Calculated properties

Cu5Hg (P3m1) by PET-OMAD-S (machine-learned potential) -> formation energy from the elements 0.18 eV atom⁻¹